## InSc₂YN₄ (Pmmm), +1.5% (010) biaxial strain
HSE06 results
theoretical lowest direct bandgap: 1.753 eV